{"compound": "interstitial O near the interface of HfO2/SiO2 on Si(001)", "system": "2.0 Å into the amorphous SiO2 from interface 2, the first interface of SiO2 with HfO2, bonded to 1 Hf + 1 Si at charge -2", "method": "TASK", "remark": "one site in one model; shallow levels aren't counted", "stable charge across the gap of Si [e]": -2}
{"compound": "SiO2 on Si(001) (model 2)", "system": "Si dangling bond (backed by three Si, a model of the Pb1 centre) with added H near the interface, 1.1 Å into the Si from interface 2", "method": "DFT (r2SCAN)", "remark": "one site in one model; shallow levels aren't counted; a lower structure may be missing", "stable charge across the gap of Si [e]": 0.00}